GGA-PBEsol predicts that v_N^0 (next to 3 Mo and 3 V) in vanadium molybdenum nitride VMo3N4 (P-3m1) (32-atom cell, from the pure elements) has an E_f of 2.5 eV. r²SCAN predicts that V_Ni^0 in Cu3Au-type PtNi3 (32-atom cell, Ni-rich) (remark: doubtful: it includes the strain energy of another functional's geometry) has an E_f of 1.4 eV.